DFT results

| Compound | Space group | Theory | Highest vibration at Γ, without the longitudinal shift [cm⁻¹] | Strongest Raman line between 120 and 400 cm⁻¹ [cm⁻¹] | Scattering efficiency of the strongest Raman line between 120 and 400 cm⁻¹ [10⁻⁹ per cm and steradian] | Scattering efficiency of all the Raman lines between 120 and 400 cm⁻¹, longitudinal ones aside [10⁻⁹ per cm and steradian] | Share of the strongest Raman line between 120 and 400 cm⁻¹ in the spectrum's area [%] |
|---|---|---|---|---|---|---|---|
| Ba<sub>2</sub>LuNbO<sub>6</sub> | Fm-3m | r²SCAN | 803 | 382 | 54.1 | 54.1 | 16 |